Q: What does optB88-vdW//r2SCAN+rVV10 give for the reaction HfCpCl3 → Hf(C5H5)Cl2* + Cl* (HfCpCl3 = trichloro(cyclopentadienyl)hafnium) at a full inhibitor layer of butanethiol (bound by BuSH → C4H9* + S* + ½ H2; 2.7 per nm²) on clean W(110) (supercell area of 1.48 nm²) (remark: not checked against measurements; the inhibitors move aside, over an unknown barrier)?
A: The final-state energy with products adsorbed, relative to reactants at infinite separation is -0.09 eV.

Q: What does r2SCAN+rVV10 give for the band of the in-plane vibration of H bonded to three Cu (2 modes per cell) at the reacting site after the step EtSH → SEt* + H* (EtSH dissociates at a bond to H) on clean Cu(111) (simulation cell of 0.9 nm²) (remark: such values missed their lab check in r2SCAN+rVV10; the product may have lower forms)?
A: The intensity-weighted mean harmonic frequency is 821 cm^-1 and the harmonic band position after H → D exchange is 581 cm^-1.

Q: What does B2GP-PLYP-D3(BJ)//ωB97X-D3(BJ) give for the gas-phase dissociative electron attachment e⁻ + SiEt2Cl2 → SiEt2Cl⁻ + Cl (remark: not checked against measurements)?
A: The thermodynamic energy threshold E_thr at 0 K is 3.38 eV.

Task: estimate the CCSD(T)//ωB97X-D3(BJ) (ωB97X-V for some structures) result for the gas-phase reaction MoOF4 + cyclo[CH2SiH2CH2SiH2] → MoO(CH2SiH2CH2SiH2F)F3 (second reactant: a molecular model of a carbosilane ring of two Si; surface modeled: a low-k organosilicate) (remark: not checked against measurements; its basis overbinds saddles with such heavy atoms, so the barrier is probably too low).
Answer: H(TS) − H(separated reactants) at 298 K on the singlet (S = 0) surface 76.9 kJ/mol

Task: estimate the DFT-r2SCAN result for an ordered substitutional alloy with C occupying 1/8 of the N sites in aluminum nitride in P6_3mc (wurtzite structure, neutral Al8N7C cell of symmetry Cm, in shear on (10-10) along [-12-10], other stresses relaxed) (remark: the cell distorts with no load, and only one orientation of that was followed).
Answer: strain along the plane normal under 21% shear 1.9 %, strain along the plane normal under 22.8% shear 2.1 % and strain along the plane normal under 24.5% shear 2.3 %

Task: estimate the DD-PBE0 on r2SCAN+rVV10 geometries result for rutile-type TiO2 with 2 Ga and 2 Ta substituted on the Ti sublattice per 8-formula-unit cell (energetically most favorable arrangement found, stress-free monoclinic cell (Cm)) (remark: not checked against measurements).
Answer: theoretical energy gap 3.6 eV

Q: What does r2SCAN+rVV10 give for the reaction HCl(g) → Cl(surface) + 1/2 H2(g) on initially clean Ru(0001) after adsorption of 5.3 Cl atoms per nm² (cell area 0.76 nm²) (remark: this method missed its lab check)?
A: The mean reaction energy between zero coverage and this coverage is -1.90 eV.

Task: estimate the rev-vdW-DF2//r2SCAN+rVV10 result for the reaction O-H* + Ru(tmm)(CO)3 → O-Ru(CO)3(tmm·H)* (Ru(tmm)(CO)3 = tricarbonyl(trimethylenemethane)ruthenium) at a full inhibitor layer of (dimethylamino)trimethylsilane (bound by SiMe3(NMe2) + H* → SiC3H9* + C2H7N; 3.9 per nm²) on amorphous Ta2O5 with 4.7 OH per nm² (1.27 nm² cell) (remark: not checked against measurements; a structure isn't fully relaxed; from a constrained structure, not a true saddle; one patch of a glass that a learned potential made; the slab has a lower form).
Answer: energy of the transition state with respect to the separated reactants 5.85 eV, surface reaction barrier starting from the adsorbed state 6.33 eV and inhibitor-induced shift in transition-state energy (inhibited minus uninhibited surface, each at its best site) 5.51 eV

Q: What does DFT-r2SCAN give for an In atom (bonded to 5 O; 3.73 Å from the defect) at an O vacancy holding two H (charge +2; as one H on metal and a hydroxyl; the missing O was bonded to 2 In and 1 Ga; nearest metals Ga at 1.8 Å, In at 2.4 Å, Zn at 2.9 Å, In at 3.0 Å and In at 3.7 Å) in a-InGaZnO4 (cooling rate 270 K/ps) (remark: not checked against measurements; a learned potential made the glass; without the cell's charged background, about 0.2 eV higher per unit of positive charge; with the core hole its sign may differ)?
A: The ΔE_B(In 1s, initial state) with respect to the pristine-film In average is 0.04 eV and the initial-state In 1s core-level binding energy shift relative to the same atom in the defect-free structure is 0.14 eV.

Task: estimate the transition-state theory on rev-vdW-DF2//r2SCAN+rVV10 result for the etch step *HfCl2 + *O + HF(g) + H2O(g) → *HfCl2-F + *O-H + H2O(g) (HF splitting its H-F bond over HfCl2 and O, with H2O as the proton's relay) on chlorinated m-HfO2(-111), terminal Cl 2.3 nm⁻², bridging Cl 6.9 nm⁻² (at a site where one Hf atom starts bonded to O at 1.98, O at 2.03, O at 2.06, O at 2.17, O at 2.31, Cl at 2.42, Cl at 2.73 Å, 1.31 nm² cell) (remark: not checked against measurements; a barrierless path may exist; a higher saddle may lie on the way; includes the strain of a crowded layer; the products lie above the transition state).
Answer: base-10 logarithm of the forward rate constant in s⁻¹ at 25 °C, with the adsorbed state as the initial state -9.2, base-10 logarithm of the forward rate constant in s⁻¹ at 250 °C, with the adsorbed state as the initial state -0.9 and base-10 logarithm of the forward rate constant in s⁻¹ at 600 °C, with the adsorbed state as the initial state 3.5

Q: What does PBEsol + transition-state theory with r2SCAN vibrations give for Ta on Si's site paired with one Si vacancy in TaSi2 in P6222 (remark: the same calculation in r2SCAN missed its lab check on diffusion in compounds)?
A: The log10 D_d ∥ c (defect diffusivity in cm²/s, T = 300 °C) is -16.9.

Task: estimate the CCSD(T)//ωB97X-D3(BJ) result for electron-impact ion-pair formation from gas-phase SnOBr giving SnO⁺ and Br⁻ (remark: not checked against measurements).
Answer: thermodynamic energy threshold E_thr at 0 K 7.66 eV

Q: What does LAK on r2SCAN geometries give for an In atom (neighbours O at 2.09, 2.10, 2.16 and 2.18 Å; nearest metal In at 3.31 Å; 1.98 Å from the defect) with the most spin in its sphere at an O vacancy (charge +1; the missing O was bonded to 4 In; nearest metals In at 2.0 Å, In at 2.2 Å, In at 2.3 Å, In at 2.7 Å and In at 3.4 Å) in amorphous In2O3 (a-In2O3) (remark: a learned potential made the glass; it may ionize in a larger cell; this form is never the stable one in HSE06)?
A: The s-channel spin population in the atom's projector augmented-wave sphere is 0.061 electrons, the α minus β p-electron population in the atom's PAW sphere is 0.051 electrons and the d-projected spin population within the atomic PAW sphere is 0.007 electrons.

Task: estimate the HSE06 on r2SCAN geometries result for an O atom (bonded to 2 In and 2 Zn; 2.77 Å from the defect) at interstitial H (charge -1; as H on metal; nearest metals In at 1.9 Å, In at 1.9 Å, In at 3.1 Å, Zn at 3.1 Å and Zn at 3.2 Å) in amorphous In-Zn-O with In:Zn = 1:2 (remark: such values missed their lab check; a learned potential made the glass; usually not the lowest form at this charge).
Answer: nuclear quadrupole coupling constant C_Q of ¹⁷O 2.90 MHz

Q: What does PBEsol ΔSCF on r2SCAN geometries give for the oxygen interstitial complexed with a substitutional oxygen impurity at the nitrogen site in beta-silicon nitride (charge -3, on the N site with 3 Si at 1.73 to 1.74 Å, atom: O with 3 Si at 1.72 to 1.82 Å and 1 N at 2.18 Å, part of the defect) (remark: such values missed their lab check)?
A: The O 1s binding energy minus that of oxygen substituting for nitrogen in charge state +1 is -4.56 eV.

Task: estimate the B3LYP-D4/C-PCM result for the aqueous oxidation of the Si-B bond of SiH2(OH)-BH3⁻ (a cluster model of boron-doped silicon) by H2O2 (3 further explicit waters, etchant at 1 mol/L, one-step oxidation) (remark: this method missed its lab check; B3LYP-D4 and ωB97M-V disagree, so the saddle may be misplaced).
Answer: increase in Gibbs energy at 25 °C across the pair of points setting the barrier in ωB97M-V 111.4 kJ/mol

Task: estimate the HISS result for oxygen vacancy in amorphous Ga–Zn–O (Ga:Zn = 1:5) (averaged across sites, E_F at the CBM, relative to half the O2 energy) (remark: a learned potential made the glass; not checked against measurements).
Answer: charged-state formation energy (q = +2) 5.19 eV and charged-state formation energy (q = 0) 3.85 eV

Task: estimate the DFT-r2SCAN result for the recoil ejection of S from the surface of one-layer-thick 2D MoS2 (S knocked outward at 0° to the surface normal, no atom higher, 3 S-Mo bonds to the substrate, 1.40 nm² supercell at 0 K).
Answer: mean length of its S-Mo bonds to the surface (before the kick) 2.40 Å, Bader charge on the kicked S atom before the kick -0.57 e and average Bader charge on the bonded Mo neighbours prior to recoil 1.13 e

Q: What does r2SCAN+rVV10 give for rutile SnO2 with 4.7 substitutions per nm² (2 Cl for one O) on its originally clean (110) facet (cell area 1.29 nm²) (remark: from a provisional projection; sensitive to the slab's thickness)?
A: The initial-state average ICOHP of the back bonds to O left unbroken, for surface Sn that gains 1 added Cl neighbours is -5.00 eV and the mean ICOHP per intact Sn–O back bond in the modified surface, surface Sn carrying 1 added Cl is -4.36 eV.

Q: What does transition-state theory on rev-vdW-DF2//r2SCAN+rVV10 give for (2,4-dimethylpentadienyl)(ethylcyclopentadienyl)ruthenium adsorbed on a full inhibitor layer of bis(dimethylamino)dimethylsilane (bound by SiMe2(NMe2)2 + H* → SiC4H12N* + C2H7N; 0.7 per nm²) on methylated a-SiO2 representing SiOCH, with surface densities of 2.8 nm⁻² for Si-CH3 and 1.4 nm⁻² for OH (supercell area of 1.45 nm²) (remark: not checked against measurements; one patch of a glass that a learned potential made; the slab may have a lower form; with estimated vibrations)?
A: The log10(k_des/s⁻¹) for molecular desorption at 150 °C is 12.4.

Task: estimate the DFT-r2SCAN result for a substitutional carbon impurity at the lanthanum site in hexagonal lanthanum(III) oxide (charge +1, on the O site with 4 La at 2.37 to 2.45 Å, atom: O with 5 La at 2.42 to 2.87 Å, 3.5 Å from the defect).
Answer: net Bader charge on O in the ground state -1.40 e and change in O Bader charge relative to the perfect crystal 0.04 e

Q: What does ωB97X-D3(BJ) give for gaseous Ir(O2CH)3⁺ (doublet, cation of: tris(formato)iridium)?
A: The Ir–O interatomic distance (central atom to ligand) is 2.023 Å, the smallest O–Ir–O valence angle is 64 degrees and the largest ∠O–Ir–O is 168 degrees.

Q: What does optB88-vdW//rev-vdW-DF2 give for cyclo-[CCCHCHCH] on Si-terminated Mo3Si(110) (remark: the same calculation in rev-vdW-DF2 missed its lab check)?
A: The formation energy relative to CH4(g) and H2(g) is 5.84 eV.

Task: estimate the r2SCAN+rVV10 result for benzene adsorbed on bare NiSi(010), in the setting Pnma, whose b is the shortest axis (molecular adsorbate, areal density 0.89 nm⁻²) (remark: the thin slab distorts; the surface is metastable, as it has a lower form).
Answer: energy cost of deforming the surface to its adsorbed geometry 0.43 eV, ΔE_def of the adsorbate 2.54 eV, interaction term of the adsorption energy, with adsorbate and surface in their deformed geometries -4.50 eV and nonlocal dispersion contribution to the adsorption energy -0.57 eV